* NaAlSi in P4/nmm: r2SCAN+rVV10, from the optical spectrum plasma frequency of the conduction electrons 1.64 eV
* ThAu₂Al₂ in I4/mmm: r2SCAN, from the optical spectrum plasma frequency of the conduction electrons 5.05 eV
* Pd3In7 in Im-3m: r2SCAN, from the optical spectrum plasma frequency of the conduction electrons 4.91 eV
* RaAu₂ in P6/mmm: r2SCAN, from the optical spectrum plasma frequency of the conduction electrons 4.19 eV